1. Ga₃In₃N₃PAs₂ (P1): DFT (PBEsol) theoretical band gap 0.0 eV
2. Pt₃GeBi₅, (10-10) surface slab, approximately 11 Å thick, indexed in the ordered unit cell, with Sn on the outermost Bi sites: HSE06 hybrid DFT theoretical band gap 0.0 eV